First-principles data

* bare W(110), C atom (bonded to 2 H, C and Al, and to W of the surface; C-C 1.53 Å, C-Al 1.99 Å, C-surface W 2.77 Å; one of 2 alike) of intact adsorbed AlEt3, coverage 0.88 per nm²: r2SCAN+rVV10 (remark: at best metastable, as a reacted form is lower) smallest bonded C–H distance 1.10 Å, longest C–H bond length 1.12 Å, Δz above the uppermost heavy atom of the adsorbate-free surface 2.8 Å
* clean wurtzite ZnO(10-10), C atom (in C6H18N3Sn; bonded to 3 H and N; one of 6 alike) of the adsorbed product of the step Sn(NMe2)4 → Sn(NMe2)3* + NMe2*, coverage 0.75 per nm²: r2SCAN+rVV10 (remark: the product may have lower forms) smallest bonded C–H distance 1.09 Å, longest C–H bond length 1.10 Å, interatomic distance between bonded C and N atoms 1.44 Å, Δz above the uppermost heavy atom of the adsorbate-free surface 4.5 Å
* bare Ta(110), C atom (in C4H12NSi; bonded to 3 H and Si) of reacted SiMe2(NMe2)2 (split into C4H12NSi (on Ta), C2H5N (on Ta) and H (on Ta)), coverage 0.81 per nm²: r2SCAN+rVV10 (remark: other products may be lower) smallest bonded C–H distance 1.09 Å, longest C–H bond length 1.10 Å, interatomic distance between bonded C and Si atoms 1.89 Å, Δz above the uppermost heavy atom of the adsorbate-free surface 3.5 Å
* OH-terminated m-HfO2(-111) (terminal OH: 2.3 nm⁻², bridging OH: 2.3 nm⁻²), C atom (bonded to 3 H and N; one of 4 alike) of intact adsorbed SiH2(NMe2)2, coverage 0.76 per nm²: r2SCAN+rVV10 (remark: a bond of the surface opens) smallest bonded C–H distance 1.09 Å, longest C–H bond length 1.10 Å, interatomic distance between bonded C and N atoms 1.45 Å, Δz above the uppermost heavy atom of the adsorbate-free surface 2.2 Å
* uncovered (111) face of platinum, C atom (in C2H6N; bonded to 3 H and N; one of 2 alike) of the adsorbed product of the step Hf(NMe2)4 → Hf(NMe2)3* + NMe2*, coverage 0.94 per nm²: r2SCAN+rVV10 (remark: the program warned about the relaxation's electronic state; the product may have lower forms) smallest bonded C–H distance 1.09 Å, longest C–H bond length 1.10 Å, interatomic distance between bonded C and N atoms 1.47 Å, Δz above the uppermost heavy atom of the adsorbate-free surface 2.7 Å
* bare Si(100) in the p(2×2) buckled-dimer reconstruction, C atom (bonded to 3 H and Pt; C-Pt 2.05 Å) of intact adsorbed Pt(MeCp)Me3, coverage 0.85 per nm²: r2SCAN+rVV10 (remark: partly dissociated, with a bond stretched by over 18%; at best metastable, as a reacted form is lower) smallest bonded C–H distance 1.09 Å, longest C–H bond length 1.10 Å, Δz above the uppermost heavy atom of the adsorbate-free surface 1.4 Å
* bare (10-10) face of AlN, C atom (in C6H18N3Ti; bonded to 3 H and N; C-N 1.47 Å; one of 5 alike) of the adsorbed product of the step Ti(NMe2)4 → Ti(NMe2)3* + NMe2*, coverage 1.08 per nm²: r2SCAN+rVV10 (remark: the product may have lower forms) smallest bonded C–H distance 1.09 Å, longest C–H bond length 1.10 Å, Δz above the uppermost heavy atom of the adsorbate-free surface 2.5 Å
* hydroxyl-covered (0001) face of alpha-Al2O3 bearing 15.3 bridged OH groups per square nanometre, C atom (in C4H13AlN; bonded to 3 H and N; one of 2 alike) of the adsorbed product of the step O-H* + AlH3(NEtMe2) → O-AlH2(NEtMe2)* + H2, coverage 0.73 per nm²: r2SCAN+rVV10 (remark: the product may have lower forms) smallest bonded C–H distance 1.09 Å, longest C–H bond length 1.10 Å, interatomic distance between bonded C and N atoms 1.47 Å, Δz above the uppermost heavy atom of the adsorbate-free surface 3.0 Å
* bare, unpassivated (001) surface of the C54 polymorph of TiSi2, C atom (bonded to 3 H and N; one of 8 alike) of intact adsorbed Zr(NMe2)4, coverage 0.64 per nm²: r2SCAN+rVV10 (remark: the thin slab distorts; the surface is metastable, as it has a lower form; a bond of the surface opens) smallest bonded C–H distance 1.09 Å, longest C–H bond length 1.10 Å, interatomic distance between bonded C and N atoms 1.48 Å, Δz above the uppermost heavy atom of the adsorbate-free surface 3.1 Å
* hydroxylated (010) surface of β-Ga2O3 with OH densities of 5.8 nm⁻² (terminal) and 5.8 nm⁻² (bridging), C atom (in C5H7O2; bonded to 3 H and C; 1.5 Å above the adsorbate-free surface's top heavy atom) of reacted acetylacetone (enol) (split into C5H7O2 (on Ga) and H (on O)), coverage 0.73 per nm²: r2SCAN+rVV10 (remark: other products may be lower) smallest bonded C–H distance 1.09 Å, longest C–H bond length 1.10 Å, interatomic distance between bonded C atoms 1.50 Å
* uncovered (111) face of iridium, C atom (bonded to 3 H and C; C-C 1.49 Å; one of 4 alike) of intact adsorbed Ir(acac)3, coverage 0.63 per nm²: r2SCAN+rVV10 smallest bonded C–H distance 1.09 Å, longest C–H bond length 1.10 Å, Δz above the uppermost heavy atom of the adsorbate-free surface 3.6 Å
* bare Mo(110), C atom (bonded to 3 H and C; one of 8 alike) of intact adsorbed Hf(OiPr)4, coverage 0.65 per nm²: r2SCAN+rVV10 smallest bonded C–H distance 1.09 Å, longest C–H bond length 1.10 Å, interatomic distance between bonded C atoms 1.51 Å, Δz above the uppermost heavy atom of the adsorbate-free surface 3.6 Å
* bare Ru(0001), C atom (bonded to 3 H and C; one of 8 alike) of intact adsorbed Hf(NEt2)4, coverage 0.63 per nm²: r2SCAN+rVV10 smallest bonded C–H distance 1.09 Å, longest C–H bond length 1.10 Å, interatomic distance between bonded C atoms 1.51 Å, Δz above the uppermost heavy atom of the adsorbate-free surface 3.1 Å
* bare Co(0001), C atom (in C2H5N; bonded to 3 H and N) of the adsorbed product of the step NMe2* → MeN=CH2* + H* (earlier: NMe2 is adsorbed alone), coverage 1.19 per nm²: r2SCAN+rVV10 (remark: the product may have lower forms) smallest bonded C–H distance 1.09 Å, longest C–H bond length 1.10 Å, interatomic distance between bonded C and N atoms 1.46 Å, Δz above the uppermost heavy atom of the adsorbate-free surface 2.8 Å
* bare (0001) face of beta-Si3N4, C atom (in C2H7Si; bonded to 3 H and Si; one of 2 alike) of reacted SiHMe3 (split into C2H7Si (on N and Si) and CH3 (on Si)), coverage 0.67 per nm²: r2SCAN+rVV10 (remark: the surface is metastable, as it has a lower form; other products may be lower) smallest bonded C–H distance 1.09 Å, longest C–H bond length 1.10 Å, interatomic distance between bonded C and Si atoms 1.84 Å, Δz above the uppermost heavy atom of the adsorbate-free surface 2.0 Å
* pristine monoclinic ZrO2(-111), C atom (bonded to 3 H and N; one of 4 alike) of intact adsorbed Zr(NEtMe)4, coverage 0.75 per nm²: r2SCAN+rVV10 smallest bonded C–H distance 1.09 Å, longest C–H bond length 1.11 Å, interatomic distance between bonded C and N atoms 1.44 Å, Δz above the uppermost heavy atom of the adsorbate-free surface 2.1 Å